r2SCAN+D3(BJ)-ATM predicts that a (1 0 0)-oriented Zr₂TiGa₂ surface (P4/mbm) (7.0 Å thick film) has a net magnetic moment μ of 0.5 Bohr magnetons per atom.
HSE06 predicts that the (110) surface of FePt4Pd (P4/mmm) (7.7 Å film) has a net magnetic moment μ of 0.8 Bohr magnetons per atom.
HSE06 gives TiAlBr₂Cl₄ (P1̄) a net magnetic moment μ of 0.1 Bohr magnetons per atom.
r2SCAN predicts that a (1 1 0)-oriented Hf₄CoAg surface (P4/mmm) (4.5 Å thick film) has a net magnetic moment μ of 0.2 Bohr magnetons per atom.
BEEF-vdW predicts that Pt₂CoNi₄Al₇ (Pm) has a net magnetic moment μ of 0.0 Bohr magnetons per atom.
r2SCAN+SOC predicts that the (100) surface of CeRuAsO (P4/nmm) (4.1 Å film) has a net magnetic moment μ of 0.3 Bohr magnetons per atom.
GAM predicts that Ni5Cu (P-6m2) has a net magnetic moment μ of 0.5 Bohr magnetons per atom.
PBEsol predicts that a (101̄0)-oriented PdNi₅ surface (P6̄2m) (3.8 Å thick film) has a net magnetic moment μ of 0.7 Bohr magnetons per atom.
r2SCAN gives a (1 0 0)-oriented V₂IrTe₆ surface (C2/m) (9.6 Å thick film) a net magnetic moment μ of 0.4 Bohr magnetons per atom.
PBEsol gives a (101̄0)-oriented V₄In₂CN surface (P3̄m1) (7.8 Å thick film) a net magnetic moment μ of 0.1 Bohr magnetons per atom.
r2SCAN predicts that a (112̄0)-oriented Ba₂PtNi surface (R3m) (4.3 Å thick film) has a net magnetic moment μ of 0.3 Bohr magnetons per atom.
LDA gives CrNi5 (P4/mmm) a net magnetic moment μ of 0.0 Bohr magnetons per atom.
PBEsol gives the (101) surface of YFeB (P4/nmm) (12.7 Å film) a net magnetic moment μ of 0.2 Bohr magnetons per atom.
r2SCAN+D3(BJ) predicts that a sheet of GdSI (Pmmn) (1 layer) has a net magnetic moment μ of 2.3 Bohr magnetons per atom.
PBEsol gives VCrMoMn₃ (I4/mmm) a net magnetic moment μ of 0.1 Bohr magnetons per atom.
optPBE-vdW gives a (1 1 0)-oriented Ni₄Zn surface (I4/m) (11.8 Å thick film) a net magnetic moment μ of 0.3 Bohr magnetons per atom.
TM predicts that the (110) surface of ZrMoO4 (I41/amd) (8.8 Å film) has a net magnetic moment μ of 0.3 Bohr magnetons per atom.
r2SCAN predicts that TiMn₇In (Imm2) (remark: doubtful) has a net magnetic moment μ of 0.5 Bohr magnetons per atom.
r2SCAN predicts that a (1 1 0)-oriented FeZn surface (P4/mmm) (5.4 Å thick film) has a net magnetic moment μ of 1.3 Bohr magnetons per atom.
HISS predicts that Cs₂MnSnTe₄ (Fddd) has a net magnetic moment μ of 0.6 Bohr magnetons per atom.
PBEsol predicts that InZnVF₆ (P312) has a net magnetic moment μ of 0.2 Bohr magnetons per atom.
SOGGA predicts that a (100) film of YRu2GeSi (about 8 Å thick, with Co for the outermost Ru) has a net magnetic moment μ of 0.1 Bohr magnetons per atom.
WC gives hcp Ni (P63/mmc) a net magnetic moment μ of 0.6 Bohr magnetons per atom. In experiments on Ni (Fm-3m), the saturation moment per atom is 0.6 μB (bulk).
PBEsol predicts that the (100) surface of PrMnGe (P4/nmm) (4.0 Å film) has a net magnetic moment μ of 1.8 Bohr magnetons per atom.
EV93 gives a (1 1 0)-oriented Co₄Zn surface (I4/m) (11.8 Å thick film) a net magnetic moment μ of 1.3 Bohr magnetons per atom.
HSE12 gives a (1 0 0)-oriented LuFe₄Ge₂ surface (P4₂/mnm) (10.5 Å thick film) a net magnetic moment μ of 1.6 Bohr magnetons per atom.
BEEF-vdW gives a (1 0 0)-oriented CeRuSiH surface (P4/nmm) (8.3 Å thick film) a net magnetic moment μ of 0.2 Bohr magnetons per atom.
optB88-vdW predicts that a (1 0 0)-oriented FePd₆Zn₅ surface (C2/m) (19.6 Å thick film) has a net magnetic moment μ of 0.3 Bohr magnetons per atom.
v2-sregTM gives Nb4CrN5 (I4/m) a net magnetic moment μ of 0.3 Bohr magnetons per atom.
r2SCAN predicts that a (1 0 0)-oriented Pt₂Ni₅ surface (C2/m) (7.9 Å thick film) has a net magnetic moment μ of 0.8 Bohr magnetons per atom.
r2SCAN+rVV10 gives a 2D slab of MnGeTe₃ (R3̄) (1-layer-thick film) a net magnetic moment μ of 0.8 Bohr magnetons per atom.
r2SCAN predicts that a (101̄0)-oriented MnCoGe surface (P6₃/mmc) (13.9 Å thick film) has a net magnetic moment μ of 1.5 Bohr magnetons per atom.